First-principles data

According to r2SCAN, NbNiPt5 [P4/mmm] has a local magnetic moment on Nb of -0.05 μB and a local magnetic moment on Ni of 1.00 μB.
According to r2SCAN, SrLa2GeN4 [Cmcm] has an n-type DOS effective mass of 0.78 m_e, an effective density of states in the conduction band at room temperature of 1.7e+19 cm⁻³, a gap to the next-higher conduction band of 0.09 eV, an effective hole mass of 2.3 m_e, a density of states effective mass of holes of 3.4 m_e and a N_V (300 K) of 1.6e+20 cm⁻³.
At the r2SCAN+U level, BiMg2MnO6 [R3] shows a Pugh ratio (K/G) of 1.89, a longitudinal speed of sound of 6.51 km s⁻¹, a shear-wave speed c_s of 3.63 km s⁻¹, a mean sound speed of 4.04 km s⁻¹, a T_D of 540 K and a κ_min of 1.5 W/(m K).
According to r2SCAN+rVV10, C5H8S2 [P2_1/c] has an avg. Bader vol. (C) of 8.7 Å^3, an avg. Bader vol. (H) of 6.2 Å^3 and an avg. Bader vol. (S) of 25.8 Å^3.
At the r2SCAN level, Dy3Ru4Al12 [P63/mmc] shows a net magnetisation without the 4f contribution of 0.73 μB per formula unit, a non-4f contribution to the magnetisation of 0.027 T and a Fermi-level spin polarization in percent (4f moments excluded) of 3.
At the r2SCAN+U level, Na2TlCrF8 [Cmmm] shows a F 2p electron count per atom (filled states) of 5.6 and an occupied F 2p band centre relative to the VBM of -3.57 eV.
According to HSE06, CeNH [F-43m] has a calculated E_gap of 2.59 eV.
At the r2SCAN level, Sc4Rh2AuIn [R-3m] shows a minimum Sc–Au interatomic distance of 2.80 Å, a minimum Sc–Rh interatomic distance of 2.84 Å and a minimum Sc–In interatomic distance of 2.93 Å.
At the r2SCAN level, NbAuZnGa [Pmmm] (remark: metallic, and in good metals electrons carry most of the heat) shows a Pugh ratio (K/G) of 2.32, a longitudinal speed of sound of 4.66 km s⁻¹, a shear-wave speed c_s of 2.44 km s⁻¹, a mean sound speed of 2.73 km s⁻¹, a T_D of 322 K and a κ_min of 0.84 W/(m K).
According to r2SCAN+rVV10, BaAsH [P21/m] has a V_zz(Ba) of -0.75 ×10²¹ V/m², an asymmetry parameter η of the Ba EFG tensor of 0.29, a Ba quadrupolar coupling constant C_Q (absolute value) of 4.29 MHz, a position of the highest-frequency peak in the barium NQR spectrum of 2.18 MHz, a V_zz(As) of 27.9 ×10²¹ V/m² and an asymmetry parameter η of the As EFG tensor of 0.00.
At the r2SCAN+rVV10 level, C7H2BrF4NO [P-1] shows a stiffness matrix element C45 of -0.8 GPa, a stiffness matrix element C46 of -0.2 GPa and a stiffness matrix element C56 of 2.6 GPa.
According to r2SCAN+U, ZnNi3O7 [R-3] has an average partial charge on zinc by Bader partitioning of 1.41 e, an average partial charge on nickel by Bader partitioning of 1.55 e and an average partial charge on oxygen by Bader partitioning of -0.87 e.
At the r2SCAN level, Y2InSn2 [P4/mbm] shows an avg. Bader vol. (Y) of 18.2 Å^3, an avg. Bader vol. (In) of 31.4 Å^3 and an avg. Bader vol. (Sn) of 33.5 Å^3.
At the r2SCAN level, Na2SeO4 [Fddd] shows a stiffness matrix element C44 of 12.5 GPa, a stiffness matrix element C55 of 23.3 GPa and a stiffness matrix element C66 of 21.7 GPa.
According to r2SCAN+U, CsGdFeO3 [P21/m] has an avg. Bader vol. (Cs) of 35.2 Å^3, an avg. Bader vol. (Gd) of 15.1 Å^3, an avg. Bader vol. (Fe) of 11.1 Å^3 and an avg. Bader vol. (O) of 17.2 Å^3.
At the r2SCAN level, Li8OsO6 [P-1] shows an effective mass of electrons of 18.00 m_e.
At the r2SCAN level, Hf3CoTe [P2_1/m] shows a mean imaginary dielectric constant ε₂ due to interband transitions at wavelengths of 800 to 2500 nm of 36.
According to r2SCAN, Na2SeF6 [P-31m] has a V_zz(Na) of -0.058 ×10²¹ V/m², an asymmetry parameter η of the Na EFG tensor of 0.00, a Na quadrupolar coupling constant C_Q (absolute value) of 0.147 MHz, a position of the highest-frequency peak in the sodium NQR spectrum of 0.074 MHz, a V_zz(Se) of -0.51 ×10²¹ V/m² and an asymmetry parameter η of the Se EFG tensor of 0.00.
At the r2SCAN level, La8InGa2 [Immm] shows a mean atomic volume of 31.3 A^3/atom.
According to r2SCAN+rVV10, CsTcHCl6 [Cm] has a minimum H–Cl interatomic distance of 1.42 Å, a minimum Tc–Cl interatomic distance of 2.34 Å and a minimum Cs–Cl interatomic distance of 3.52 Å.
At the r2SCAN level, La2CuAu3 [Pmm2] shows a calculated SOC-corrected band gap of 0.00 eV.
At the r2SCAN level, Sc3Ru3Ge2As [P-62m] shows a mean imaginary dielectric constant ε₂ due to interband transitions at wavelengths of 800 to 2500 nm of 13.
At the r2SCAN level, Zr2W3Si4 [P2_1/c] shows an elastic shear modulus of 104 GPa, a modulus of elasticity of 269 GPa, a Poisson's ratio (μ) of 0.29, a ρ_calc of 10 g cm⁻³, a B of 212 GPa and a Ranganathan–Ostoja-Starzewski anisotropy index of 0.12.
At the HSE06 level, KLiPaS3 [P2_1/m] shows a calculated E_gap of 2.10 eV.